Q: What does mBEEF give for ordered CdSn$_{0.5}$Si$_{0.5}$N$_{2}$ [I$\bar{4}$]?
A: The average electron effective mass is 0.15 mₑ.

Q: What does HSE give for AgAlS2 [P3m1] (+1.12% shear strain between [0001] and [11-20])?
A: The mean nearest-neighbour distance is 2.410 angstrom, the distance from aluminum to the closest atom in its first coordination shell is 2.374 angstrom and the largest Al–ligand distance in the first coordination shell is 2.462 angstrom.